amorphous indium gallium oxide with an atomic In:Ga ratio of 1:1, O atom (bonded to 1 In and 2 Ga; 3.51 Å from the defect) at an O vacancy (charge 0; the missing O was bonded to 3 In and 1 Ga; nearest metals Ga at 1.8 Å, In at 1.8 Å, In at 2.2 Å, In at 2.5 Å and Ga at 3.3 Å)
functional: HSE06 on r²SCAN geometries
remark: such values missed their lab check; a learned potential made the glass
¹⁷O QCC (C_Q): 5.82 MHz

amorphous 3:1:1 indium-gallium-zinc oxide, O atom (bonded to 4 In; 2.76 Å from the defect) at interstitial H (charge -1; as H on metal; nearest metals In at 1.9 Å, In at 2.1 Å, In at 2.9 Å, In at 3.2 Å and In at 3.7 Å)
functional: HSE06 on r²SCAN geometries
remark: such values missed their lab check; a learned potential made the glass; usually not the lowest form at this charge; includes a lasting rearrangement of the glass
¹⁷O QCC (C_Q): -2.06 MHz

amorphous indium gallium oxide with an atomic In:Ga ratio of 3:1, O atom (bonded to 4 In; 3.04 Å from the defect) at an O vacancy holding two H (charge +2; as one H on metal and a hydroxyl; the missing O was bonded to 3 In; nearest metals In at 1.8 Å, In at 2.2 Å, In at 2.3 Å, In at 3.7 Å and In at 3.7 Å)
functional: LAK on r²SCAN geometries
remark: such values missed their lab check; a learned potential made the glass
¹⁷O QCC (C_Q): -0.16 MHz

amorphous Ga-Zn oxide (Ga:Zn = 1:1), O atom (bonded to 1 Ga and 3 Zn; 2.96 Å from the defect) at an O vacancy (charge +2; the missing O was bonded to 1 Ga and 3 Zn; nearest metals Ga at 2.1 Å, Zn at 2.2 Å, Zn at 2.2 Å, Zn at 2.2 Å and Ga at 3.0 Å)
functional: HSE06 on r²SCAN geometries
remark: such values missed their lab check; a learned potential made the glass; includes a lasting rearrangement of the glass; the sign means little, as η is near 1
¹⁷O QCC (C_Q): -2.01 MHz

amorphous 2:2:1 indium-gallium-zinc oxide, O atom (bonded to 3 Ga; 3.59 Å from the defect) at interstitial H (charge -1; as a hydroxyl; nearest metals Zn at 2.3 Å, Ga at 2.4 Å, Ga at 2.4 Å, In at 2.8 Å and In at 2.9 Å)
functional: HSE06 on r²SCAN geometries
remark: such values missed their lab check; a learned potential made the glass; it may ionize in a larger cell; metals trap two of the electrons, and in HSE06 such forms are almost never as stable as charge +1
¹⁷O QCC (C_Q): 5.50 MHz

amorphous 5:1:3 indium-gallium-zinc oxide, O atom (bonded to 2 In and 2 Zn; 3.65 Å from the defect) at an O vacancy holding one H (charge -1; as H on metal; the missing O was bonded to 1 Ga and 2 Zn; nearest metals In at 1.6 Å, In at 1.8 Å, Zn at 1.9 Å, Zn at 3.5 Å and In at 3.6 Å)
functional: LAK on r²SCAN geometries
remark: such values missed their lab check; a learned potential made the glass; it may ionize in a larger cell; metals trap two of the electrons, and in HSE06 such forms are almost never as stable as charge +1
¹⁷O QCC (C_Q): 0.73 MHz

amorphous 2:1:2 indium-gallium-zinc oxide, O atom (of a hydroxyl; neighbours In at 2.08 Å (which has 4 O), In at 2.15 Å (6 O); H at 0.985 Å; 0.98 Å from the defect) at interstitial H (charge +1; as a hydroxyl; nearest metals Ga at 2.4 Å, In at 2.4 Å, In at 2.7 Å, Zn at 2.8 Å and Zn at 3.0 Å)
functional: LAK on r²SCAN geometries
remark: such values missed their lab check; a learned potential made the glass; the sign means little, as η is near 1
¹⁷O QCC (C_Q): 5.06 MHz
quadrupole asymmetry parameter η: 0.96

amorphous In-Zn oxide (In:Zn = 1:5), O atom (bonded to 1 In and 2 Zn; to 1 In and 3 Zn without the defect; 3.49 Å from the defect) at an O vacancy (charge 0; the missing O was bonded to 1 In and 4 Zn; nearest metals Zn at 1.7 Å, Zn at 1.7 Å, In at 2.3 Å, Zn at 2.3 Å and Zn at 2.4 Å)
functional: r²SCAN
remark: such values missed their lab check; a learned potential made the glass; it may ionize in a larger cell; the sign means little, as η is near 1
¹⁷O QCC (C_Q): 3.77 MHz
quadrupole asymmetry parameter η: 0.93